Formula, Case, Method, Remark, Highest filled level relative to the polar Pca21 film's (aligned at the anions) [eV], Lowest empty level relative to the polar Pca21 film's (aligned at the anions) [eV]
"orthorhombic antipolar HfO2 (space group No. 61, Pbca) containing cerium on 6.25% of its cation sites", "on a (111) polar-phase template at -3% epitaxial strain, in its own energetically favored orientation, one Hf30Ce2O64 quasirandom configuration", HSE06 on r2SCAN+rVV10 geometries, not checked against measurements, -0.11, 0.07
"tetragonal (P42/nmc) phase of ZrO2 doped with Mg on 3.12% of cation sites, with 1.56% of the O sites vacant for charge compensation", "on a (111) polar-phase template at +2% epitaxial strain, in its own energetically favored orientation, one Zr31MgO63 quasirandom configuration", HSE06 on r2SCAN+rVV10 geometries, "not checked against measurements; the tetragonal cell is distorted, and is tetragonal only on average", -0.12, 0.27
Ba-doped antipolar orthorhombic Pbca HfO2 with 3.12% Ba on the cation sites and 1.56% charge-compensating O vacancies on the O sites, "on a (111) polar-phase template at -1% epitaxial strain, in its own energetically favored orientation, one Hf31BaO63 quasirandom configuration", HSE06 on r2SCAN+rVV10 geometries, not checked against measurements, -0.09, 0.17
"Ti-doped t-Hf0.5Zr0.5O2 (P42/nmc, 6.25% Ti on cation sites)", "on a (111) polar-phase template at -3% epitaxial strain, in its own energetically favored orientation, one Hf15Zr15Ti2O64 quasirandom configuration", HSE06 on r2SCAN+rVV10 geometries, "not checked against measurements; the tetragonal cell is distorted, and is tetragonal only on average", -0.14, -0.19
"gallium-doped Hf0.5Zr0.5O2, monoclinic P21/c polymorph, 6.25% cation-site substitution, 1.56% of O sites vacant as compensation", "on a (001) polar-phase template at +1% epitaxial strain, in its own energetically favored orientation, one Hf15Zr15Ga2O63 quasirandom configuration", HSE06 on r2SCAN+rVV10 geometries, not checked against measurements, 0.11, 0.38
tetragonal-phase HfO2 with space group P42/nmc, "on a (001) polar-phase template at 0% epitaxial strain, each phase in its own minimum-energy orientation", HSE06 on r2SCAN+rVV10 geometries, not checked against measurements, -0.15, 0.08
Mg-doped antipolar orthorhombic Pbca HfO2 with 3.12% Mg on the cation sites and 1.56% charge-compensating O vacancies on the O sites, "on a (001) polar-phase template at -2% epitaxial strain, in its own energetically favored orientation, one Hf31MgO63 quasirandom configuration", HSE06 on r2SCAN+rVV10 geometries, not checked against measurements, -0.13, -0.01
Ce-doped polar orthorhombic Hf0.5Zr0.5O2 (Pca2₁) with Ce on 6.25% of cation sites, "on a (001) polar-phase template at -1% epitaxial strain, in its own energetically favored orientation, one Hf15Zr15Ce2O64 quasirandom configuration", HSE06 on r2SCAN+rVV10 geometries, not checked against measurements, 0.00, 0.00
antipolar o-ZrO2 (Pbca) with 6.25% of cation sites occupied by Y and 6.25% by Ta, "on a (001) polar-phase template at 0% epitaxial strain, in its own energetically favored orientation, one Zr28Y2Ta2O64 quasirandom configuration", HSE06 on r2SCAN+rVV10 geometries, not checked against measurements, -0.13, -0.14
Y-doped antipolar orthorhombic Pbca ZrO2 with 6.25% Y on the cation sites and 1.56% charge-compensating O vacancies on the O sites, "on a (001) polar-phase template at +1% epitaxial strain, in its own energetically favored orientation, one Zr30Y2O63 quasirandom configuration", HSE06 on r2SCAN+rVV10 geometries, not checked against measurements, -0.11, 0.02
P21/c Hf0.5Zr0.5O2, "on a (001) polar-phase template at -2% epitaxial strain, in its own energetically favored orientation, one Hf16Zr16O64 quasirandom configuration", HSE06 on r2SCAN+rVV10 geometries, not checked against measurements, -0.10, -0.33
"Ge-doped t-Hf0.5Zr0.5O2 (P42/nmc, 6.25% Ge on cation sites)", "on a (111) polar-phase template at -1% epitaxial strain, in its own energetically favored orientation, one Hf15Zr15Ge2O64 quasirandom configuration", HSE06 on r2SCAN+rVV10 geometries, "not checked against measurements; the tetragonal cell is distorted, and is tetragonal only on average", -0.12, 0.24